According to r2SCAN, an O atom (bonded to 4 In; 2.94 Å from the defect) at an O vacancy holding one H (charge +1; as H on metal; the missing O was bonded to 1 In and 2 Zn; nearest metals Zn at 1.8 Å, In at 2.2 Å, Zn at 2.9 Å, Ga at 3.1 Å and Ga at 3.2 Å) in low-density non-crystalline InGaZnO<sub>4</sub> (mass density 5.24 g/cm³) (remark: such values missed their lab check; a learned potential made the glass) has a ¹⁷O quadrupole coupling C_Q (eQV_zz/h) of 2.29 MHz and an EFG asymmetry parameter η of 0.56.